Simulation summary

Within DFT (r2SCAN), Sn4CuNi (P4/mmm, #123) is found to have a C_abs/V of a small sphere in water (400–700 nm) of 12 μm²/μm³ and a C_abs/V of a small sphere in water (700–1350 nm) of 3.3 μm²/μm³.
In2Au7CaSi2 (C2/m, #12) was studied in DFT (r2SCAN), where its C_abs/V of a small sphere in water (400–700 nm) equals 18 μm²/μm³ and its C_abs/V of a small sphere in water (700–1350 nm) equals 4.7 μm²/μm³.
YPbH (P-6m2) was studied in DFT (r2SCAN), where its C_abs/V of a small sphere in water (400–700 nm) equals 13 μm²/μm³ and its C_abs/V of a small sphere in water (700–1350 nm) equals 7.7 μm²/μm³.
AlRh5Sc4 (P4/mmm, #123) was studied in DFT (r2SCAN), where its C_abs/V of a small sphere in water (400–700 nm) equals 21 μm²/μm³ and its C_abs/V of a small sphere in water (700–1350 nm) equals 5.8 μm²/μm³.
Within DFT (r2SCAN), AlLa4 (I4/m, #87) is found to have a C_abs/V of a small sphere in water (400–700 nm) of 13 μm²/μm³ and a C_abs/V of a small sphere in water (700–1350 nm) of 3.2 μm²/μm³.
Al3Sc4Si (Pmm2, #25) was studied in DFT (r2SCAN), where its C_abs/V of a small sphere in water (400–700 nm) equals 21 μm²/μm³ and its C_abs/V of a small sphere in water (700–1350 nm) equals 7.7 μm²/μm³.
In2Pd8Mg (C2/m, #12) was studied in DFT (r2SCAN), where its C_abs/V of a small sphere in water (400–700 nm) equals 20 μm²/μm³ and its C_abs/V of a small sphere in water (700–1350 nm) equals 5.2 μm²/μm³.
Hf2NiGeSi (C2/m) was studied in DFT (r2SCAN), where its C_abs/V of a small sphere in water (400–700 nm) equals 13 μm²/μm³ and its C_abs/V of a small sphere in water (700–1350 nm) equals 5.3 μm²/μm³.
Within r2SCAN+rVV10, Ba3Y3MgSe8 (R-3m) is found to have a C_abs/V of a small sphere in water (400–700 nm) of 1.3 μm²/μm³ and a C_abs/V of a small sphere in water (700–1350 nm) of 2.6 μm²/μm³.
Within DFT (r2SCAN), GdIn (Pmmm) is found to have a C_abs/V of a small sphere in water (400–700 nm) of 16 μm²/μm³ and a C_abs/V of a small sphere in water (700–1350 nm) of 6.8 μm²/μm³.
Within DFT (r2SCAN), La2CoNiC (P4/mmm) is found to have a C_abs/V of a small sphere in water (400–700 nm) of 19 μm²/μm³ and a C_abs/V of a small sphere in water (700–1350 nm) of 5.0 μm²/μm³.
Within DFT (r2SCAN), Pd6Cu5Te (Immm) is found to have a C_abs/V of a small sphere in water (400–700 nm) of 20 μm²/μm³ and a C_abs/V of a small sphere in water (700–1350 nm) of 4.4 μm²/μm³.
Zr3Cu2Zn (P4/mmm) was studied in DFT (r2SCAN), where its C_abs/V of a small sphere in water (400–700 nm) equals 18 μm²/μm³ and its C_abs/V of a small sphere in water (700–1350 nm) equals 5.6 μm²/μm³.
SrSc4O6 (Cmcm) was studied in DFT (r2SCAN), where its C_abs/V of a small sphere in water (400–700 nm) equals 21 μm²/μm³ and its C_abs/V of a small sphere in water (700–1350 nm) equals 29 μm²/μm³.
Within DFT (r2SCAN), Sc4Y5 (P6_3/mcm, #193) is found to have a C_abs/V of a small sphere in water (400–700 nm) of 19 μm²/μm³ and a C_abs/V of a small sphere in water (700–1350 nm) of 6.2 μm²/μm³.
Within DFT (r2SCAN), Zn2Zr9Hf (P4/mmm, #123) is found to have a C_abs/V of a small sphere in water (400–700 nm) of 15 μm²/μm³ and a C_abs/V of a small sphere in water (700–1350 nm) of 3.6 μm²/μm³.